Calculated properties

Q: What does LAK on r2SCAN geometries give for an O atom (bonded to 3 Ga at 1.84 to 1.96 Å) in amorphous InGaZnO4 quenched at 270 K/ps (defect-free, quenched sample 3) (remark: such values missed their lab check; a learned potential made the glass)?
A: The ¹⁷O quadrupolar coupling constant C_Q is 6.20 MHz.